compound & system & method & remark & segregation energy from a substitutional site in bulk Al (negative if bound) [eV] \\
\hline
Cu at the Σ19 (331)[1-10] symmetric tilt grain boundary in fcc Al & most stable interstitial site, one solute atom per 0.87 nm² & r2SCAN & this method missed its lab check & -0.35 \\